| Formula | Space group | Theory | Transverse wave speed cT in a polycrystalline solid [km s⁻¹] | θD from elastic constants [K] |
|---|---|---|---|---|
| Nb4Si4BiSb3 | No. 107 | PET-OMat-S (machine-learned potential) | 3.287 | 406.7 |
| Cr3MoFe16Rh4 | P-43m | MACE-MPA-0 (machine-learned potential) | 3.434 | 494.5 |
| Cr-Ir-Rh compound Cr12IrRh3 | No. 202 | SevenNet-l3i5 (machine-learned potential) | 2.489 | 361.6 |
| B3AlNAsP2 | Pm | PBEsol | 5.662 | 809.7 |
| GaAlSb2 | I-42d | PBEsol | 2.482 | 267.8 |
| Pt4Ag2Se3S3 | P3m1 | PBEsol | 1.572 | 197.5 |
| Mo4Cr3WMn4Al4 | No. 215 | SevenNet-0 (machine-learned potential) | 2.594 | 364.3 |
| barium aluminum gallium oxide BaAl3GaO7 | No. 173 | MACE-MPA-0 (machine-learned potential) | 4.077 | 585.4 |
| uranium rhenium oxide U3ReO12 | No. 229 | PBEsol | 2.954 | 386.8 |
| Ta-Ti-Cu compound Ta2Ti2Cu3 | No. 156 | r²SCAN | 2.595 | 353.0 |
| cesium rubidium silver selenide CsRbAg6Se4 | No. 8 | PET-OMat-S (machine-learned potential) | 1.301 | 145.4 |
| K2Sc2TeSeS2 | Cm | r²SCAN | 2.777 | 309.3 |
| Pd-Cu-Ag compound Pd2Cu3Ag2 | No. 8 | PET-OMat-S (machine-learned potential) | 1.849 | 254.5 |
| Ba-Sr-Mg-In compound Ba4Sr8MgIn3 | No. 107 | PET-OMat-S (machine-learned potential) | 1.655 | 150.7 |
| sodium lithium copper arsenide Na3LiCu2As2 | No. 6 | PET-MAD-S 1.6 (machine-learned potential) | 2.179 | 267.9 |
| Ir-Pt-Co compound Ir2PtCo3 | No. 123 | PBEsol | 3.122 | 446.4 |